Calculated properties

crystal & space group & case & method & remark & surface energy [J/m2] & experiment \\
\hline
rhombohedral CdHgZn3S5(11-20) surface & R3m & 7.8 Å thick & Stillinger-Weber (force field) & - & 1.0 & - \\
rutile magnesium fluoride(110) surface & - & 9.8 Å thick & r2SCAN+D4 & - & 0.9 & - \\
zinc-blende GaN & F-43m & (110) surface, 20.7 Å film & optB86b-vdW & doubtful: it includes the strain energy of another functional's geometry & 2.1 & - \\
ScB2N3 & C2/m & (110) surface, 7.6 Å film & LDA & doubtful: it includes the strain energy of another functional's geometry & 2.1 & - \\
tetragonal HfTiRuCu(110) surface & P4mm & 8.8 Å thick & SevenNet-l3i5 (machine-learned potential) & - & 1.5 & - \\
rhombohedral ScAlN2(11-20) surface & R-3m & 6.0 Å thick & MACE-MPA-0 (machine-learned potential) & - & 2.1 & - \\
GaAlNP & P3m1 & (11-20) surface, 8.9 Å film & rSCAN & doubtful: it includes the strain energy of another functional's geometry & 0.4 & - \\
MoPt2-type VNi2(110) surface & - & 10.2 Å thick & LDA & - & 2.8 & - \\
monoclinic In2Ga3As5(010) surface & Cm & 6.2 Å thick & r2SCAN & - & 0.7 & - \\
orthorhombic CuSn4(110) surface & Ccce & 5.6 Å thick & PBEsol & doubtful: it includes the strain energy of another functional's geometry & 0.6 & - \\
monoclinic In4GaP4As(010) surface & Cm & 6.2 Å thick & PET-OMat-S+D3(BJ) (machine-learned potential) & - & 0.8 & - \\
monoclinic Si5C3(010) surface & Cm & 6.4 Å thick & non-SCC DFTB (tight binding) & - & 1.2 & - \\
ceria (cerium dioxide) & Fm-3m & (111) face, 6.3 Å thick & PBE+D3(BJ) & - & 1.0 & CeO2 (Fm-3m): mean surface energy 0.86 J/m² (surface enthalpy, hydrated surface, averaged over facets, calorimetry on nanoparticles) \\
monoclinic PtNiGe2(010) surface & P2_1/m & 3.6 Å thick & SevenNet-0 (machine-learned potential) & - & 0.9 & - \\
HfRh3 & Pm-3m & (111) surface, 4.5 Å film & RPBE & doubtful: it includes the strain energy of another functional's geometry & 1.9 & - \\
delafossite PtCoO2(11-20) surface & - & 7.1 Å thick & r2SCAN+rVV10 & doubtful: it includes the strain energy of another functional's geometry & 2.3 & - \\